{"formula": "Y-doped antipolar orthorhombic Pbca ZrO2 with 6.25% Y on the cation sites and 1.56% charge-compensating O vacancies on the O sites", "case": "epitaxially strained to the (111) plane of the polar phase at -1% biaxial strain, in its own lowest-energy orientation, single Zr30Y2O63 SQS", "xc": "PBEsol", "remark": "not checked against measurements", "total energy relative to the ferroelectric orthorhombic (Pca2_1) film [meV per formula unit]": -7.2}
{"formula": "bare (111) face of copper", "case": "HfCl4 adsorbed on a full inhibitor layer of 1,2,4-triazole (bound by triazole → C2H2N3* + ½ H2; 5.4 per nm²), less one molecule per cell,, 1.48 nm² surface unit cell", "xc": "rev-vdW-DF2//r2SCAN+rVV10", "remark": "not checked against measurements; the inhibitors move aside, over an unknown barrier", "E_ads of the molecule (negative = bound) [eV]": -1.46}
{"formula": "clean (110) surface of RuAl", "case": "Cl atom (in Cl4Mo; bonded to Mo, and to Al and Ru of the surface) of reacted MoCl5 (split into Cl4Mo (on Al and Ru) and Cl (on Al and Ru)), at a coverage of 1.00/nm²", "xc": "r2SCAN+rVV10", "remark": "other products may be lower", "r(Cl-Mo) [Å]": 2.53, "Cl–Al bond length to the surface [Å]": 2.52, "Cl–Ru bond length to the surface [Å]": 2.77, "height above the topmost non-hydrogen atom of the adsorbate-free surface [Å]": 2.3}
{"formula": "adsorbed ZrCl4 on Si(111):Cl with every surface Si site bearing one Cl", "case": "molecularly adsorbed at 0.87 per nm²", "xc": "r2SCAN+rVV10", "Bader charge on the adsorbate (net, positive for electron loss) [e]": 0.01, "adsorption-induced vacuum level shift [eV]": 0.04}